| Crystal | Space group | Method | Result |
|---|---|---|---|
| LiEu(SO4)2 | P-4n2, No. 118 | r2SCAN | electron density of states mass 3.9 m_e; effective density of conduction states at 300 K 1.9e+20 per cm³; distance to the next conduction band of its spin 0.03 eV; distance to the conduction bottom of the other spin 4.06 eV; hole mass 25 m_e; hole density of states mass 19 m_e |
| Sr(N3)F | P2_1/m, No. 11 | r2SCAN | electron density of states mass 2.5 m_e; effective density of conduction states at 300 K 1e+20 per cm³; distance to the next conduction band 0.27 eV; hole mass 3.7 m_e; hole density of states mass 6.3 m_e; effective density of valence states at 300 K 3.9e+20 per cm³ |
| Li3Sc(BO3)2 | P2_1/c, No. 14 | r2SCAN | electron density of states mass 2.7 m_e; effective density of conduction states at 300 K 1.1e+20 per cm³; distance to the next conduction band 0.14 eV; hole mass 3.8 m_e; hole density of states mass 4.6 m_e; effective density of valence states at 300 K 2.5e+20 per cm³ |
| RbScHBP2O9 | P-1 | r2SCAN | electron density of states mass 18 m_e; effective density of conduction states at 300 K 1.8e+21 per cm³; distance to the next conduction band 0.03 eV; hole mass 8.2 m_e; hole density of states mass 7.4 m_e; effective density of valence states at 300 K 5e+20 per cm³ |
| Ba4BiAsCl2 | P2/m, No. 10 | r²SCAN+rVV10 | electron density of states mass 0.84 m_e; effective density of conduction states at 300 K 1.9e+19 per cm³; distance to the next conduction band 0.01 eV; hole mass 1.0 m_e; hole density of states mass 2.4 m_e; effective density of valence states at 300 K 9.2e+19 per cm³ |
| Sr2SeS | R3m, No. 160 | r²SCAN+rVV10 | electron density of states mass 1.3 m_e; effective density of conduction states at 300 K 3.9e+19 per cm³; distance to the next conduction band 1.81 eV; hole mass 1.3 m_e; hole density of states mass 2.6 m_e; effective density of valence states at 300 K 1e+20 per cm³ |
| corundum-type Co2O3 | - | r²SCAN+U | electron density of states mass 8.6 m_e; effective density of conduction states at 300 K 6.3e+20 per cm³; distance to the next conduction band 0.15 eV; hole mass 4.1 m_e; hole density of states mass 19 m_e; effective density of valence states at 300 K 2e+21 per cm³ |
| NaIO3 | P6_3, No. 173 | r2SCAN | electron density of states mass 2.3 m_e; effective density of conduction states at 300 K 8.6e+19 per cm³; distance to the next conduction band 0.54 eV; hole mass 7.5 m_e; hole density of states mass 12 m_e; effective density of valence states at 300 K 1e+21 per cm³ |
| orthorhombic-I ZrO2 | Pbca | r2SCAN | electron density of states mass 2.1 m_e; effective density of conduction states at 300 K 7.9e+19 per cm³; distance to the next conduction band 0.31 eV; hole mass 2.8 m_e; hole density of states mass 4.0 m_e; effective density of valence states at 300 K 2e+20 per cm³ |
| Sr3In2Cl8 | C2/m, No. 12 | r²SCAN+rVV10 | electron density of states mass 0.63 m_e; effective density of conduction states at 300 K 1.2e+19 per cm³; distance to the next conduction band 0.51 eV; hole mass 3.0 m_e; hole density of states mass 4.1 m_e; effective density of valence states at 300 K 2.1e+20 per cm³ |
| CsCd(SCN)3 | P2_1/c, No. 14 | r2SCAN | electron density of states mass 1.9 m_e; effective density of conduction states at 300 K 6.6e+19 per cm³; distance to the next conduction band 0.00 eV; hole mass 9.3 m_e; hole density of states mass 13 m_e; effective density of valence states at 300 K 1.1e+21 per cm³ |
| Y4Sc2C3S3 | C2/c, No. 15 | r2SCAN | electron density of states mass 0.88 m_e; effective density of conduction states at 300 K 2.1e+19 per cm³; distance to the next conduction band 0.45 eV; hole mass 0.52 m_e; hole density of states mass 0.76 m_e; effective density of valence states at 300 K 1.7e+19 per cm³ |